Calculated properties

monoclinic HfO2 (space group P21/c), La on Hf's site next to Ta on Hf's site, charge -1, spin 1/2, about C1 symmetry, nucleus: O with 3 Hf at 2.07 to 2.34 Å, 1 Ta at 2.25 Å and 1 O at 2.38 Å, 2.25 Å from the atom with the most spin | DD-PBE0 on HSE06 geometries | isotropic ¹⁷O hyperfine coupling a 0.11 MHz | axial ¹⁷O hyperfine coupling b (A∥ = a + 2b) -3.53 MHz | net spin on the atom (in its Voronoi cell) 0.037 electrons